First-principles data

Compound  Space group  Case  Functional  Remark  Result  measured
orthorhombic BeCu2PbSe4  Ama2, #40  -  DFT (r2SCAN)  -  volume 22.5 Å3/atom  -
orthorhombic LaLuO3  -  biaxially strained by -2.4% in the (100) plane  DFT (r2SCAN)  -  first-shell O bond distance (max.) 2.513 Å; relative change in the (100) interplanar spacing 2.097 %  -
trigonal ordered Rb0.5K2.5As  P3m1, #156  -  DFT (r2SCAN)  -  electron effective mass m* 0.15 m₀  -
Pt3PdS8  R-3m  -  r²SCAN+D3(BJ)  doubtful  directional harmonic mean hole mass ⟨1/mh*⟩⁻¹ 1.926 m₀  -
tetragonal EuAgTeF  P4/nmm, #129  -  DFT (r2SCAN)  -  enthalpy of formation -2.10 eV atom⁻¹  -
monoclinic Pb3Be3S2Se4  Cm, #8  +0.75% uniaxial strain parallel to [010]  DFT (PBEsol)  -  volume 24.4 Å3/atom  -
trigonal TaMoFe4  P-3m1, #164  -  MACE-MPA-0 (machine-learned potential)  -  enthalpy of formation -0.10 eV atom⁻¹  -
Th3P4-type U3Sb4  -  biaxially strained by +2.4% in the (111) plane  DFT (r2SCAN)  -  largest local spin magnetic moment μ_spin 2.265 μB  unstrained U3Sb4 (Th3P4 type, I-43d): ordered moment = 1.72 μB (for U, U1-4 sites, net moment along [001])
monoclinic C4H6N6O3  C2/c, #15  biaxially strained by +1.2% in the (001) plane  HISS  -  calculated lowest direct bandgap 4.052 eV  -
Al4Si2SeS  P1  -  DFT (r2SCAN)  -  enthalpy of formation -0.36 eV atom⁻¹  -
tetragonal SnZrTi2O8  P422, #89  -  DFT (PBEsol)  -  enthalpy of formation -2.82 eV atom⁻¹  -
monoclinic ordered Mg0.125Zn0.875O  Cm, #8  biaxially strained by -0.8% in the (100) plane  rigid-ion Morse (force field)  -  volume 11.6 Å3/atom  -
Ba3NiO4  R-3c  -  DFT (r2SCAN)  -  cell length a 7.827 Å; c 16.67 Å; mass density 6.023 g/cm3; avg. NN distance rNN 2.276 Å; d_min(Ba–first shell) 2.733 Å; first-shell Ba bond distance (max.) 2.872 Å  -
InGeTe2  P4/mmm  -  SevenNet-0 (machine-learned potential)  -  modulus of rigidity (Hill average) 24.11 GPa; Hill Young's modulus EH 62.44 GPa; stiffness matrix element C11 80.51 GPa; stiffness matrix element C12 54.65 GPa; stiffness matrix element C13 15.03 GPa; stiffness matrix element C33 126.2 GPa  -
tetragonal Y2BiO2  I4/mmm, #139  +3.6% uniaxial strain parallel to [100]  OFR2  -  D(E) averaged from about 0.2 eV below to about 0.2 eV above EF 0.133 states/eV per atom  -
monoclinic Ti4Pd3Au  Pm, #6  -  AM05  -  D(E) averaged from about 0.2 eV below to about 0.2 eV above EF 1.331 states/eV per atom; DOS spin polarization near EF 19.42 %; largest local spin magnetic moment μ_spin 0.381 μB  -